| Compound | Symmetry | Theory | E_form [eV/atom] |
|---|---|---|---|
| MnIr | Pnma | DFT-r2SCAN | -0.35 |
| monoclinic Au3C6CdKN6 | C2 | DFT-r2SCAN | 0.14 |
| orthorhombic cesium aluminum hydride Cs3Al2H5 | Amm2 | DFT-HSE06 | -0.19 |
| orthorhombic cadmium tin selenide Cd2SnSe4 | Imma | r2SCAN+rVV10 | -0.55 |
| orthorhombic CoNS | Pca2_1 | DFT-r2SCAN | -0.16 |
| ThU2O6 | Immm | DFT-r2SCAN | -3.84 |
| hexagonal PPd3Si2Ti3 | P-62m | DFT-r2SCAN | -0.88 |
| orthorhombic strontium tin oxide SrSnO3 | Imma | r2SCANh | -2.48 |